Computed values

compound & symmetry & case & method & remark & result \\
\hline
Na2NBr & P-6m2 & O_N, 1 in 8 & revTPSS & - & density of states within about 0.4 eV of the Fermi level 0.313 states/eV per atom \\
Ta3VW2N6 & Pmm2 & O_N (next to 4 Ta and 2 W), 16.7% O & vdW-DF-cx & - & density of states within about 0.4 eV of the Fermi level 0.481 states/eV per atom \\
Mg2AgCuSb2 & R3m & - & PBE+D3 & - & density of states within about 0.4 eV of the Fermi level 0.174 states/eV per atom \\
CoPtNi2Si4 & P21/m & - & revPBE & - & density of states within about 0.4 eV of the Fermi level 0.286 states/eV per atom \\
TaMoTe2Se2 & - & two-dimensional (2D) nanosheet & PBEsol+SOC & doubtful & density of states within about 0.4 eV of the Fermi level 0.528 states/eV per atom \\
Ti2CSn MAX phase & - & neutral Ti_i, 32-atom cell & r2SCAN+rVV10 & - & density of states within about 0.4 eV of the Fermi level 0.503 states/eV per atom \\
TiSi & Cmmm & neutral Si vacancy, under +0.8% of biaxial strain in the (010) plane, 32-atom cell & PBEsol & - & density of states within about 0.4 eV of the Fermi level 0.665 states/eV per atom \\
TaNbW2C4 & P3m1 & - & LAK & - & density of states within about 0.4 eV of the Fermi level 0.325 states/eV per atom \\
IrCo2NiAl4 & Pmmm & Cu_Co (site 1 of 2), 25% Cu & TPSS & - & density of states within about 0.4 eV of the Fermi level 0.424 states/eV per atom; spin polarisation near the Fermi level 3.01 %; net spin moment of the cell 0.839 μB; largest spin moment on one atom 0.369 μB \\
CaPd2P2 & I4/mmm & neutral V_Pd, 25-atom cell & r2SCAN & - & density of states within about 0.4 eV of the Fermi level 0.362 states/eV per atom \\
Hf4CN3 & I4/mmm & - & rVV10 & - & density of states within about 0.4 eV of the Fermi level 0.250 states/eV per atom \\
CaAg & Cmcm & neutral Ag vacancy, 24-atom cell & r2SCAN & - & density of states within about 0.4 eV of the Fermi level 0.548 states/eV per atom \\
NbSi2 & P3_112 & - & rSCAN & - & density of states within about 0.4 eV of the Fermi level 0.302 states/eV per atom \\
Ti2TaVO8 & Pmm2 & - & PBE & - & density of states within about 0.4 eV of the Fermi level 0.263 states/eV per atom; spin polarisation near the Fermi level 51.57 %; largest spin moment on one atom 1.501 μB \\
Zr3C2 & R-3c & N_C, 25% N & PBEsol & - & density of states within about 0.4 eV of the Fermi level 0.622 states/eV per atom \\
SiSn & Pm & - & PBEsol & - & density of states within about 0.4 eV of the Fermi level 0.137 states/eV per atom \\
W2B & I4/mcm & neutral O_i, under -2% of biaxial strain in the (001) plane, 24-atom cell & PBE & - & density of states within about 0.4 eV of the Fermi level 0.506 states/eV per atom \\
TiNbRu2 & P4/mmm & Au substituting for Ru, 1 in 16 & PBEsol & doubtful & density of states within about 0.4 eV of the Fermi level 0.760 states/eV per atom \\
CaMg14Mn & Amm2 & neutral C interstitial, 32-atom cell & PBEsol & - & density of states within about 0.4 eV of the Fermi level 0.504 states/eV per atom; spin polarisation near the Fermi level -11.95 %; largest spin moment on one atom 3.721 μB \\
KCd13 & Fm-3c & In substituting for Cd (12-fold site), 1 in 26 & revPBE & doubtful: the k-mesh, or the interpolation on it, may be too coarse & density of states within about 0.4 eV of the Fermi level 0.227 states/eV per atom \\
SnSiSTe3 & - & two-dimensional (2D) nanosheet & r2SCAN & - & density of states within about 0.4 eV of the Fermi level 0.311 states/eV per atom \\
Sn2Si2CGe3 & Pmm2 & - & LDA & - & density of states within about 0.4 eV of the Fermi level 0.137 states/eV per atom \\
NbTiCN & I-4m2 & - & PBE & - & density of states within about 0.4 eV of the Fermi level 0.347 states/eV per atom \\
PtSSe & - & two-dimensional (2D) nanosheet & r2SCAN & - & density of states within about 0.4 eV of the Fermi level 0.001 states/eV per atom \\